First-principles data

## Sr₃Zn₄ in Immm, no. 71
r2SCAN meta-GGA results
shear modulus: 10 GPa
Young's modulus: 27 GPa

## MnInAlS₄ in Pnma, no. 62
r2SCAN meta-GGA results
volume: 21 Å³/atom